Computed values

Formula  Symmetry  experiment  Method  Result
NaLa(NH2)4  Cc  -  r²SCAN  energy separation between the two highest valence bands 0.00 eV
Gd3Pd7P4  C2/m  -  r²SCAN  formation energy -1.0 eV per atom
HfCo6Zn6  Immm  -  r²SCAN  magnetization 0.65 T; spin polarization at the Fermi level 24 %
LiInUBr6  P-31c  -  r2SCAN+U  me* in the ab plane 14 m_0; me*[001] 22 m_0
NaAg2NiCl6  P1  -  r2SCAN+U shifted to the HSE06 gap  theoretical excess of the optical onset over the energy gap 0.09 eV; absorption threshold for vertical transitions at α = 10 μm⁻¹ 0.75 eV; α_dir(589 nm) 6.3 per μm; ideal solar cell efficiency for a 0.5 μm thick absorber with direct absorption only 19.6 %
CaCu2ZnSi  Imm2  -  r²SCAN  shortest Cu–Si bond length 2.30 Å; shortest Zn–Si bond length 2.43 Å; shortest Ca–Cu bond length 3.12 Å
ScZrCoRu  P4mm  -  r²SCAN  electric field gradient asymmetry η at the cobalt nucleus 0.00; absolute value of the nuclear quadrupole coupling constant of cobalt 16.7 MHz; highest ν_NQR(Co) 3.58 MHz; electric field gradient (EFG) Vzz at ruthenium nuclei 1.69 ×10²¹ V/m²; electric field gradient asymmetry η at the ruthenium nucleus 0.00; absolute value of the nuclear quadrupole coupling constant of ruthenium 18.8 MHz
SrRhSn2  Cmcm  -  r²SCAN  formation energy -0.7 eV per atom
HfTaNiSi2  C2/m  -  r²SCAN  interband imaginary permittivity ε″ at 3 eV 16; interband imaginary permittivity ε″ at 5 eV 12
dioptase (CuSiO3·H2O)  -  -  r²SCAN  me* (DOS) 16 m_0; electron effective density of states (Nc) at 300 K 1.7e+21 per cm³; CB1–CB2 separation within the CBM spin channel 0.00 eV; effective mass of a hole (m*h) 9.5 m_0; density of states effective mass of holes 5.5 m_0; valence band effective density of states Nv at 300 K 3.2e+20 per cm³
Fe5Ti3O12  P1  -  r2SCAN+U shifted to the HSE06 gap  index of refraction at 589 nm along a principal axis tilted 37° from a 2.08; refractive index for 589 nm light polarised at an angle of 30° to the b-axis 2.45; n(589 nm) at 47° from c 2.54
AgF2 (argentic fluoride)  Immm  AgF2 (α, Pbca): Néel temperature 163 K (canted antiferromagnet)  r2SCAN+rVV10  Néel transition temperature 24 K; magnetic transition temperature (MFA) 159 K; Weiss constant θ -139 K; total magnon bandwidth W_mag 85 meV; maximum spin wave speed c_max 36 km/s
RbAuBr2Cl  I4/mmm  -  r2SCAN+rVV10  electric field gradient (EFG) Vzz at rubidium nuclei -0.16 ×10²¹ V/m²; electric field gradient asymmetry η at the rubidium nucleus 0.00; absolute value of the nuclear quadrupole coupling constant of rubidium 0.516 MHz; highest ν_NQR(Rb) 0.258 MHz; electric field gradient (EFG) Vzz at bromine nuclei 54.6 ×10²¹ V/m²; electric field gradient asymmetry η at the bromine nucleus 0.04
Nb2Ni3Ga  Fmmm  -  r²SCAN  mean atoms-in-molecules (AIM) basin volume for Nb 13.6 Å³; mean atoms-in-molecules (AIM) basin volume for Ni 13.1 Å³; mean atoms-in-molecules (AIM) basin volume for Ga 13.5 Å³
K2TlNpO5  Immm  -  r²SCAN  V/N 18 Å3/atom
La3CmO4Cl4  Pmm2  -  r²SCAN  avg. Bader charge (La) 2.13 e; mean net Bader charge per curium atom 2.10 e; avg. Bader charge (O) -1.34 e; avg. Bader charge (Cl) -0.79 e